DFT results

r2SCAN gives PoO2 (Fm-3m) a net magnetic moment μ of 0.00 μ_B/atom.

HSE06+D3 gives CsAs4O6F (C2/m) a net magnetic moment μ of 0.00 μ_B/atom.